Within MACE-MPA-0 (machine-learned potential), CsK2OI (space group P4/mmm) (remark: doubtful: the cell and its end members may not have kept one structure) is found to have a K3OI–Cs3OI mixing energy (Pm-3m endmembers as reference) of 22.36 meV per atom.